Calculated properties

Within DFT-r2SCAN, GaSb (F-43m, No. 216) (shear plane (111), shear direction [11-2], remaining stresses zero) (remark: not checked against measurements) is found to have a γ_eng at τ_peak of 28 %.